First-principles data

trigonal Mg(OH)2(0001)/cubic TaC(100) by r2SCAN+rVV10 (remark: this method missed its lab check) -> out-of-plane high-frequency dielectric constant of the film 2.55
1L-GaSe in contact with W(111) by r2SCAN+rVV10 (remark: the sheet didn't stay whole) -> unrelaxed separation energy per unit area 3.806 J/m², interlayer spacing at the contact 1.811 angstrom, contact work function 4.239 eV, change in vacuum level upon adsorption of the 2D material 0.737 eV
hexagonal WS2(0001)/orthorhombic Ca3GeO(011) by r2SCAN+rVV10 -> work of interfacial separation 0.70 J/m², minimum atom–atom distance between film and substrate 2.78 angstrom, potential step due to the interface dipole 1.19 eV
tetragonal Ta2Si(112)/orthorhombic CsCuO(110) by r2SCAN+rVV10 (remark: this method failed a lab check: work of separation) -> work of interfacial separation 0.74 J/m²
Zr5Ge3–Ge(111) interface by DFT-r2SCAN -> interfacial energy 0.84 J/m²
WTe2/PtSeTe vdW heterojunction by r2SCAN+rVV10 -> E_bind 15.73 meV Å⁻², d_int 3.869 angstrom, interface dipole barrier -0.09 eV
Ni3Sn4–AlGaAs2(110) interface by r2SCAN with HSE06 band edges (remark: this method failed its lab check) -> n-type Schottky barrier height 1.01 eV, p-type Schottky barrier height 0.73 eV
cubic LaN(100)/cubic GaAs(100) by r2SCAN+rVV10 -> work of interfacial separation 1.48 J/m², minimum atom–atom distance between film and substrate 1.99 angstrom
rock-salt TbAs(100)/tetragonal HfO2(001) by r2SCAN+rVV10 with HSE06 band edges (remark: this method failed a lab check: a barrier's change between two metals on one substrate; 4f levels left out) -> n-type Schottky barrier height 1.27 eV, p-type Schottky barrier height 5.03 eV
cubic CoSi(111)/orthorhombic ZrGeTe4(010) by r2SCAN+rVV10 -> minimum atom–atom distance between film and substrate 2.42 angstrom, potential step due to the interface dipole 0.46 eV
F-43m SiGe(110) on I-42d ZnCN2(110) by r2SCAN+rVV10 with HSE06 band edges -> valence-band edge of the film above that of the substrate 1.94 eV, conduction-band edge of the film above that of the substrate -1.97 eV
a-Zr0.7La0.3O1.59N0.18/4H-SiC gate stack by r2SCAN with hybrid band edges (remark: a learned potential made the glass; this method failed a lab check: barrier for electrons) -> conduction band offset (CBO, the insulator relative to the semiconductor) 0.017 eV